## (0001)-oriented beta-Si3N4 with surface concentrations of 6.0 NH2/nm2 and 6.0 NH/nm2, reaction N-H* + InCl3 → N-InCl2* + HCl (first ligand exchange), in-plane supercell area of 1.50 nm²
RPBE//r²SCAN+rVV10 results
remark: r2SCAN+rVV10 missed its lab check on barriers
activation barrier (from the adsorbed state): 1.29 eV
transition-state energy (relative to the separated reactants): 0.31 eV
reverse barrier (from an intermediate): 0.13 eV
overall barrier (largest rise from any state to a later one, desorption included): 1.62 eV